DFT results

WO3 [P4/nmm], +6.75% shear strain between [100] and [001]
functional: LDA
remark: doubtful
CBM effective mass: 0.22 mₑ
lab value: unstrained WO3 (P21/c): electron mass 0.9 m_e (298 K, approximate value)

Kr [Fm-3m]
functional: LDA+SOC
CBM effective mass: 0.51 mₑ
lab value: Kr (solid, Fm-3m): electron mass 0.5 m_e (from Wannier series of methyl iodide impurity, impurity absorption spectra)

Sr2ZnF6 [I4/mmm]
functional: TPSS
CBM effective mass: 0.55 mₑ

C6H6IP [No. 11], -2.4% uniaxial strain parallel to [010]
functional: LDA
CBM effective mass: 1.33 mₑ

CuLu3O6 [No. 2]
functional: r2SCAN
CBM effective mass: 1.67 mₑ

C6H6In2F2O4 [P-1], at 2 GPa
functional: r2SCAN+D3(BJ)
CBM effective mass: 0.91 mₑ

Sc2Ge2S7 [No. 12]
functional: r2SCAN
CBM effective mass: 0.30 mₑ

C5H5NO3 [P-1]
functional: rVV10
remark: doubtful
CBM effective mass: 3.12 mₑ

H5AsCl2 [No. 44]
functional: HSE06+D3(BJ)
CBM effective mass: 0.45 mₑ

VS2H [No. 160], +1% uniaxial strain parallel to [1-100]
functional: LDA
remark: doubtful
CBM effective mass: 0.94 mₑ

Hf2Al2BaO8 [No. 147], fixed BaAl2Ti2O8 cell
functional: HSE06
CBM effective mass: 0.50 mₑ

W3MoS7Te [P3m1]
functional: LDA
remark: doubtful: the gap is so narrow that the bands may be inverted
CBM effective mass: 0.43 mₑ

CAsF5N2OS2 [No. 14]
functional: HISS
remark: doubtful
CBM effective mass: 6.35 mₑ

CH6BF4N3 [No. 160], 4 GPa
functional: HISS
CBM effective mass: 1.83 mₑ

C12H36Cl12O6S6Tc3 [No. 2], 3 GPa
functional: BEEF-vdW
remark: doubtful
CBM effective mass: 4.87 mₑ

NbVO5 [No. 129]
functional: LDA
remark: doubtful: it relaxed to a cell whose proportions differ from the given one's by over 8%
CBM effective mass: 1.43 mₑ

Zn6SSeTe4 [Cm]
functional: PBEsol
CBM effective mass: 0.19 mₑ

MgZn3Te4 [P3m1]
functional: vdW-DF-cx
CBM effective mass: 0.10 mₑ

hexagonal CdSe, [0001], [11-20] shear strain component = +6.75%
functional: EV93
CBM effective mass: 0.12 mₑ
lab value: unstrained CdSe (wurtzite, P63mc): electron mass 0.13 m_e (300 K)

LaNiO6I [P312]
functional: HISS
CBM effective mass: 0.67 mₑ

C12H12CrO6 [No. 146], 1.5 GPa
functional: r2SCAN+rVV10
remark: doubtful: the result may have an error that comes from the set-up or the analysis
CBM effective mass: 4.18 mₑ

MgZnPbTiO6 [R3]
functional: PBEsol
CBM effective mass: 0.44 mₑ

Pb2HfSrO6 [No. 216]
functional: AM05
CBM effective mass: 0.36 mₑ

Hf3Ba4S10 [No. 139]
functional: PBEsol
CBM effective mass: 0.23 mₑ